Simulation summary

When the Co_Mo defect in molybdenum phosphide (P-6m2) (chemical potentials bounded by the elemental phases or spontaneous vacancy formation, competing compounds not considered) is calculated with PBEsol on r2SCAN geometries (remark: not checked against measurements), the solution energy of Co under Mo-rich conditions, relative to bulk Co is 1.53 eV and the solution energy of Co under P-rich conditions, relative to bulk Co is 0.01 eV.
We ran LAK on r2SCAN geometries on an O atom (bonded to 2 In, 1 Ga and 1 Zn; to 2 In and 1 Ga without the defect; 3.73 Å from the defect) at an O vacancy holding one H (charge +1; as H on metal; the missing O was bonded to 1 In and 2 Zn; nearest metals Zn at 1.8 Å, In at 2.2 Å, Zn at 2.3 Å, In at 2.8 Å and Ga at 3.1 Å) in amorphous InGaZnO4 (cooled at 270 K/ps) (remark: such values missed their lab check; a learned potential made the glass; includes a lasting rearrangement of the glass) and found that its ¹⁷O quadrupole coupling C_Q (eQV_zz/h) is 4.84 MHz.
We ran LDA on wurtzite AlN doped with 33.3% In on the cation sites (biaxially strained (-2%) (0001) film, single Al32In16N48 SQS, coherent polarization reversal through the layered hexagonal phase) (remark: not checked against measurements) and found that its ferroelectric switching barrier is 651.1 meV per formula unit, its end-point energy difference of the switching path (final minus initial) at fixed dopant arrangement is -0.2 meV per formula unit and its Ps = ΔP/2 along the c axis is 137.4 μC cm⁻².
When F on O's site next to N on O's site in monoclinic HfO2 (P21/c) (charge -1, spin 1/2, on the O site with 4 Hf at a mean 2.20 Å and the O site with 3 Hf at a mean 2.08 Å, about C1 symmetry, nucleus: Hf with 6 O at 2.07 to 2.28 Å and 1 F at 2.17 Å, with the most spin) is calculated with PBEsol on HSE06 geometries, the net spin within the atom's Voronoi cell is 0.220 electrons.
We ran PBE0-D3(BJ)/SMD//B3LYP-D4 on acidic In–N hydrolysis (cluster: In(OH)2(H2O)-NH2, model for: InN, etchant: aq. H3O⁺) (reactants plus 3 explicit H2O, etchant conc. 1 M, hydrolysis route) (remark: this method missed its lab check; the metal has fewer neighbors than in many solids, so may react far more easily than its film; the metal may hold too few waters; ωB97M-V's barriers on metals are below measured ones) and found that its Δ‡G at 25 °C (greatest increase from the reactants or any preceding local minimum) is 54.7 kJ/mol and its log10 of the Eyring rate constant per bond (s⁻¹) at 25 °C and 1 M etchant is 3.2.
We ran DD-r2SCAN on the Cl_O-V_O associate in m-zirconia (ground-state structure at each charge state q) (remark: not checked against measurements) and found that its minimum principal component of the elastic dipole tensor, charge state +1, Fermi level at the valence band maximum (positive for expansion) is 0.7 eV, its middle eigenvalue of the elastic dipole tensor, charge state +1, EF at the valence band maximum (positive for lattice expansion) is 15.3 eV and its largest elastic dipole eigenvalue at charge +1, Fermi energy at the valence-band maximum (positive if the lattice expands) is 19.0 eV.
We ran PBEsol on wurtzite-structure ZnO containing 16.7 at.% lithium and 16.7 at.% indium relative to total cations (fully relaxed, single Zn32Li8In8O48 SQS) (remark: not checked against measurements; the gap is narrow, which makes responses unsure) and found that its static dielectric constant perpendicular to c at fixed strain is 11.27 and its ε33^S (static) is 14.83.
We ran r2SCAN+rVV10//rev-vdW-DF2 on tetragonal zirconium trialuminide (remark: not checked against measurements) and found that its formation free energy at 200 °C including harmonic vibrational contributions is -0.503 eV per atom, its formation free energy at 300 °C including harmonic vibrational contributions is -0.497 eV per atom and its formation free energy at 400 °C including harmonic vibrational contributions is -0.491 eV per atom.
We ran ωB97M-V//ωB97X-D3(BJ) on gaseous Co(MeCp)(CO)2 (name: dicarbonyl(methylcyclopentadienyl)cobalt) (remark: not checked against measurements; the double hybrid and the other functionals disagree; spin-contaminated) and found that its adiabatic electron affinity (AEA) is 0.50 eV and its vertical photodetachment energy of the anion is 1.11 eV.
We ran ωB97M-V//ωB97X-D3(BJ) on the gas-phase dissociative ionization e⁻ + WCl5(OiPr) → WCl4(OiPr) + Cl⁺ + 2 e⁻ (remark: not checked against measurements) and found that its thermodynamic threshold energy at 0 K is 15.04 eV.
When the electron-impact fragmentation of ClO2 gas into the cation ClO⁺ and the atomic anion O⁻ is calculated with r2SCAN-D4//ωB97X-D3(BJ) (remark: not checked against measurements), the thermodynamic threshold energy at 0 K is 12.01 eV.
We ran ωB97M-V//ωB97X-D3(BJ) on gaseous WO2Br (name: bromodioxotungsten) (remark: not checked against measurements) and found that its vertical IP is 9.96 eV, its adiabatic ionisation energy is 9.45 eV, its E(neutral) − E(anion) with both at the neutral equilibrium geometry is 2.46 eV, its adiabatic electron affinity (AEA) is 2.63 eV and its vertical photodetachment energy of the anion is 2.74 eV.
We ran transition-state theory on rev-vdW-DF2//r2SCAN+rVV10 (no better than guessing on published processes) on the initial uptake of AlCl3 after the inhibitor aniline (100 Pa; a layer with a one-molecule gap in each cell wherever it stays) on clean W(110) compared with amorphous SiO2 with an OH density of 4.1 nm⁻² (precursor supplied at 10 Pa) (remark: this method missed its lab check on sticking probabilities; first steps on ideal surfaces, not a film's selectivity; one patch of a glass that a learned potential made; the reference surface relaxed to a lower form; the slab has a lower form; this approach missed its lab check on selectivity; uptake on SiO2 may be too high; uptake on W(110) may be too high) and found that its log10[uptake rate on W(110) / uptake rate on SiO2] at 150 °C is 0.0, its log10[uptake rate on W(110) / uptake rate on SiO2] at 250 °C is 0.0 and its log10[uptake rate on W(110) / uptake rate on SiO2] at 350 °C is 0.0.
We ran HSE06-D3(BJ)//r2SCAN+rVV10 on the reaction [C5H7O2]* + Mo(cht)(CO)3 → [C5H7O2]Mo(cht)(CO)2* + CO (Mo(cht)(CO)3 = tricarbonyl(cycloheptatriene)molybdenum) at a full inhibitor layer of acetylacetone (enol) (bound by Hacac + NH2* → C5H7O2* + NH3; 3.4 per nm²), less one molecule per cell, on amorphous Si3N4, surface groups: 4.3 NH2/nm² + 4.3 NH/nm² (1.16 nm² surface unit cell) (remark: not checked against measurements; an unconfirmed saddle; its edge-sharing tetrahedra may be unusually reactive; one patch of a glass that a learned potential made; the slab has a lower form) and found that its transition-state energy referenced to the reactants at infinite separation is 0.89 eV and its activation energy from the adsorbed state is 1.60 eV.
We ran harmonic transition-state theory on optB88-vdW//rev-vdW-DF2 on O2* dissociation to 2 O* on CH2CHCH2/Rh(111) at a coverage of 3.0 CH2CHCH2/nm² (1.01 nm² surface supercell) (remark: the same calculation in rev-vdW-DF2 missed its lab check on clean surfaces' barriers; any barrier to entering the layer is left out) and found that its base-10 logarithm of the reaction probability per incident gas molecule at 300 °C, if not blocked by the layer is 0.0.
We ran ωB97M-V//ωB97X-D3(BJ) on the reaction Mg(OH)2(g) → Mg(OH)(g) + OH(g) (remark: not checked against measurements) and found that its dissociation energy at 0 K is 4.70 eV.
When the gas-phase dissociation Te(NMe2)⁻ → Te + NMe2⁻ is calculated with ωB97M-V//ωB97X-D3(BJ) (remark: not checked against measurements), the fragmentation energy at 0 K is 2.98 eV.
We ran rev-vdW-DF2 on Sn in place of one Ir atom 4.4 Å below the Ir(111) surface (remark: this method missed its lab check on pure metals) and found that its impurity formation energy E_form for Sn in place of Ir, relative to the elemental solids α-Sn and Ir is 0.78 eV.
When the gas-phase electron-impact dissociative ionization TaH + e⁻ → H⁺ + Ta + 2e⁻ is calculated with B2GP-PLYP-D3(BJ)//ωB97X-D3(BJ) (remark: not checked against measurements; a ground state's spin is unsure; an atom's spin-orbit lowering may be too small), the thermodynamic threshold energy at 0 K is 15.85 eV.
We ran r2SCAN+rVV10 on the reaction Si-N + H2O → Si-OH + H-N of one molecule with one Si-N bond in hydrogenated amorphous silicon carbonitride (a-SiCN:H, 21 at.% H, Si46N32C26H28 cell) (molecule still intact beside one typical 1.79 Å bond, original first shell of the target Si: 4 N, of the leaving N: 3 Si at 115° and 124° to the bond) (remark: the glass is a bond-switching model; other bonds change too) and found that its r(Si_attacked–N_leaving) is 1.85 Å, its d(Si–O) between the attacked atom and the O from the molecule is 3.01 Å, its r(O_mol···H_transferred) is 1.02 Å and its interatomic distance between the departing N and the migrating H is 2.80 Å.
When the gas-phase dissociative electron attachment e⁻ + CuCp(PF3) → CuCp⁻ + PF3 is calculated with PBE0-D3(BJ)//ωB97X-D3(BJ) (remark: not checked against measurements; a structure keeps a stray imaginary mode), the thermodynamic threshold energy at 0 K is 1.07 eV.
We ran ωB97M-V/SMD//B3LYP-D4 on the fourth transition state in the aqueous cleavage of the Si-N bond of Si(NHSiH3)(NH2)2-NHSiH3 (a cluster model of silicon nitride) by HF with H3O⁺ (3 further explicit waters, etchant at 1 mol/L, its parts already together, associative path; at this point: 2 H transfers) and found that its Wiberg bond index of the Si–N bond to the leaving group is 0.60, its charge of the central Si in Knizia's intrinsic atomic orbital scheme is 1.74 e and its leaving-nitrogen IAO charge is -1.12 e.
We ran ωB97M-V/SMD//B3LYP-D4 on the first transition state in the aqueous cleavage of the Ge-Ge bond of GeF3-GeH3 (a cluster model of germanium) by HF (3 further explicit waters, etchant at 1 mol/L, associative path; at this point: Ge-F forms and H transfer) and found that its Ge-Ge WBO (bond to leaving group) is 0.90, its charge of the central Ge in Knizia's intrinsic atomic orbital scheme is 1.46 e, its leaving-germanium IAO charge is 0.36 e and its WBI(Ge–F, forming) is 0.16.
We ran RPBE//r2SCAN+rVV10 on the reaction Zn* + HfCl4(g) → [1 Hf in Zn's place, with 2 Cl adsorbed]* + ZnCl2(g) at a top Zn atom (originally bonded to 3 O) on bare wz-ZnO(10-10) (surface unit cell of 1.34 nm²) (remark: not checked against measurements) and found that its conversion energy ΔE_conv is -2.18 eV.
When the bimolecular gas-phase abstraction step CH3 + WBr5 → CH3Br + WBr4 is calculated with transition-state theory with Eckart tunneling on ωB97M-V//ωB97X-D3(BJ) (remark: not checked against measurements; overstated, as the saddle lies below the reactants; strong spin-orbit coupling is left out), the log10 of the high-pressure-limit rate constant (cm³ molecule⁻¹ s⁻¹) at 100 °C is -13.1, the log10 of the high-pressure-limit rate constant (cm³ molecule⁻¹ s⁻¹) at 200 °C is -12.9, the log10 of the high-pressure-limit rate constant (cm³ molecule⁻¹ s⁻¹) at 300 °C is -12.8 and the log10 of the high-pressure-limit rate constant (cm³ molecule⁻¹ s⁻¹) at 400 °C is -12.7.
When an O atom (bonded to 3 In and 1 Zn; 3.73 Å from the defect) at an O vacancy (charge +2; the missing O was bonded to 1 In and 3 Zn; nearest metals Zn at 2.2 Å, Zn at 2.6 Å, In at 2.7 Å, Zn at 2.7 Å and Zn at 3.3 Å) in amorphous In-Ga-Zn oxide (In:Ga:Zn = 3:1:1) is calculated with LAK on r2SCAN geometries (remark: such values missed their lab check; a learned potential made the glass), the ¹⁷O quadrupole coupling C_Q (eQV_zz/h) is 2.62 MHz.
When the reaction Si-CH3 + HF → Si-F + CH4 of one molecule with one Si-CH3 bond in hydrogenated amorphous silicon carbonitride (a-SiCN:H, 39 at.% H, Si36N22C28H54 cell) (reaction product from one 1.86 Å bond picked for low TS energy, with 2 N and 2 C on the attacked Si and 3 H and 1 Si on the leaving C, whose other bonds made 110°, 111° and 112° with the reacting bond) is calculated with r2SCAN+rVV10 (remark: the glass is a bond-switching model), the Bader effective charge of the Si being attacked is 3.09 e and the net Bader charge on the reacting molecule's F is -0.87 e.
When the gas-phase reaction SiMe3(nPr) → SiHMe3 + propene is calculated with ωB97M(2)//PBE0-D3(BJ) (remark: not checked against measurements), the reaction enthalpy at 298 K is 118.3 kJ/mol.
When tricarbonyl(trimethylenemethane)ruthenium adsorbed on a full inhibitor layer of tris(dimethylamino)(methyl)silane (bound by SiMe(NMe2)3 + H* → SiC5H15N2* + C2H7N; 0.7 per nm²) on methylated a-SiO2 (SiOCH model) with 2.8 Si-CH3 and 1.4 OH per nm² (1.45 nm² surface unit cell) is calculated with r2SCAN+rVV10 (remark: one patch of a glass that a learned potential made; the slab may have a lower form), the nearest-neighbor distance from the molecule's H to surface Si is 2.88 Å, the z(Ru, precursor) − z(top heavy atom, undisturbed layer) is -0.7 Å and the net charge of the adsorbed molecule by Bader charge analysis is -0.01 e.
We ran B2GP-PLYP-D3(BJ)//ωB97X-D3(BJ) on the gas-phase ion-pair formation e⁻ + SiCl2(SMe2) → SiCl(SMe2)⁺ + Cl⁻ + e⁻ (remark: not checked against measurements) and found that its thermodynamic threshold energy at 0 K is 6.88 eV.
When a C atom (in CH3Zn; bonded to 3 H and Zn) of reacted ZnMe2 (split into CH3Zn (on Si) and CH3 (on Si)) on clean Si(100)-p(2×2) with buckled dimers (θ = 0.85 nm⁻²) is calculated with PBEsol ΔSCF on r2SCAN+rVV10 geometries (remark: not checked against measurements; other products may be lower), the core-level C 1s binding-energy shift (relative to C bonded to 3 H and Zn in gaseous ZnMe2) is -1.07 eV.
When the gas-phase dissociative electron attachment e⁻ + Co(CO)(NO) → Co(NO)⁻ + CO is calculated with r2SCAN-D4//ωB97X-D3(BJ) (remark: not checked against measurements), the thermodynamic threshold energy at 0 K is 1.09 eV.